| formula | symmetry | system | method | remark | calculated band gap [eV] | experimental value |
|---|---|---|---|---|---|---|
| SrO2 (strontium peroxide) | C2/c, no. 15 | - | HSE06 | - | 5.06 | - |
| W2Ni2Si3Ge | P4mm, no. 99 | - | optPBE-vdW | - | 0.00 | - |
| Sr2Ba2Se3Te | Pmmm, no. 47 | - | sX-LDA | - | 2.20 | - |
| LiMoPO | Pmma | -2.4% biaxial strain in the (100) plane | PBEsol | - | 0.00 | - |
| Mo4Ti3 | I4/mmm, no. 139 | at a pressure of 5 GPa | LDA | - | 0.00 | - |
| CdPd7 | Fm-3m, no. 225 | biaxially strained by +2.4% in the (110) plane | PBEsol | - | 0.00 | - |
| Si2GeC3 | Cm | Cm order with 33% unlike pairs | HSE06 | - | 2.54 | - |
| Sn2AlCo2 | P-3m1, no. 164 | - | PBEsol+DMFT | - | 0.00 | - |
| chalcopyrite ZnSiAs2 | I-42d | -3.6% biaxial strain in the (110) plane, other dimensions held | HSE06 | - | 1.42 | unstrained ZnSiAs2 (chalcopyrite, I-42d): band gap 1.7 eV (298 K) |
| orthorhombic germanium telluride | - | at a pressure of 1 GPa | mBEEF | doubtful: the gap is so narrow that the bands may be crossed or inverted | 0.12 | GeTe (amorphous) at ambient pressure: optical gap 0.7 eV (amorphous) |
| Pt4GeTe5 | R-3m | +2.4% biaxial strain in the (11-20) plane, other dimensions held | HISS | - | 0.00 | - |
| WSeTe | P-1 | C2/m order | HSE06+D3(BJ) | - | 0.00 | - |
| CBr4N2S3 | Pna21, no. 33 | at a pressure of 3 GPa | rVV10 | - | 1.08 | - |
| SnY4Mg3 | R-3m, no. 166 | under uniaxial strain of -2.4% in the [11-20] direction, other dimensions fixed | PBEsol | - | 0.00 | - |
| Zr2NiSi3 | P63/mmc | - | HISS | - | 0.00 | - |
| AlNb2Ti | P42/mmc, no. 131 | constrained to the TiNb2Sn lattice | PBEsol+SOC | - | 0.00 | - |